Computed values

crystal & case & method & remark & ¹⁷O C_Q [MHz] \\
\hline
low-density non-crystalline InGaZnO$_{4}$ (mass density 5.24 g/cm³) & O atom (bonded to 3 In and 1 Zn at 1.98 to 2.23 Å), defect-free, quenched sample 1 & HSE06 on r2SCAN geometries & such values missed their lab check; a learned potential made the glass & -2.53 \\